Simulation summary

1. calcium cyanamide (R3̄m): DFT-PBE theoretical width of the largest electronic gap close to E_F 3.603 eV, theoretical gap between the highest occupied and lowest unoccupied levels 3.603 eV